Formula; Case; Method; Remark; Result
α-cristobalite SiO2 (101) with silanol number αOH = 4.9 nm⁻² (single silanols); "C atom (in C12H15Hf; bonded to H, 2 C and Hf; one of 8 alike) of the adsorbed product of the step O-Hf(MeCp)2(OMe)* → O-HfH(MeCp)2* + H2C=O (earlier: Hf(MeCp)2Me(OMe) binds at O-H and loses Me as CH4), θ = 0.61 nm⁻²"; HSE06 ΔSCF on r²SCAN+rVV10 geometries; "not checked against measurements; the product may have lower forms"; core-level C 1s binding-energy shift (relative to C bonded to H, 2 C and Hf in gaseous Hf(MeCp)2Me(OMe), a mean over 4 such atoms) 0.46 eV
clean m-HfO2(-111); C atom (bonded to H, C and 2 Co) of intact adsorbed dicobalt hexacarbonyl tert-butylacetylene, θ = 0.76 nm⁻²; PBEsol ΔSCF on r²SCAN+rVV10 geometries; "not checked against measurements; at best metastable, as a reacted form is lower"; core-level C 1s binding-energy shift (relative to C bonded to H, C and 2 Co in gaseous CCTBA) -1.35 eV